Simulation summary

At the DFT (r2SCAN) level, TiSiN2O (space group Cc) shows a Ti-site bond length averaged over the 4 nearest neighbours of 1.890 Å.
At the DFT (PBE) level, TiGeO4 (space group F-43m) (lattice parameters set to SiGeO4 values) shows a Ti-site bond length averaged over the 4 nearest neighbours of 1.701 Å.